crystal	space group	system	theory	remark	²⁹Si Fermi contact term [MHz]	axial spin-dipolar term b of the ²⁹Si A-tensor (A∥ = a_iso + 2b) [MHz]
Si2N2O	Cmc21	C on N's site next to a vacancy of O, charge +2, spin 1/2, about C1 symmetry, nucleus: Si with 1 O at 1.62 Å, 2 N at 1.72 Å and 1 C at 1.81 Å, 1.81 Å from the atom with the most spin	PBEsol on HSE06 geometries	the isotropic part lacks core polarization	30.2	-0.86
beta-silicon nitride	P63/m, hexagonal	(P(Si)–B(Si)) defect complex, charge +1, spin 1/2, about C1 symmetry, nucleus: Si with 4 N at 1.71 to 1.82 Å, 1.82 Å from the atom with the most spin	PBEsol on HSE06 geometries	the isotropic part lacks core polarization	17.6	0.24
diamond cubic silicon	-	(Zn(Si)–Ga(Si)) defect complex, charge 0, spin 1/2, about Cs symmetry, nucleus: Si with 4 Si at 2.35 to 2.36 Å, 3.8 Å from the atom with the most spin, mean of 2 alike	DD-PBE0 on HSE06 geometries	probably depends on the cell's size; the isotropic part lacks core polarization	-5.22	-3.48
4H-SiC	P63mc	Ni on Si's site, 4H polytype, charge -1, spin 3/2, on the hexagonal site of Si, about C3v symmetry, nucleus: Si with 4 C at 1.85 to 1.90 Å, 3.08 Å from the atom with the most spin, mean of 3 alike	DFT-HSE06	the isotropic part lacks core polarization	-0.38	-0.53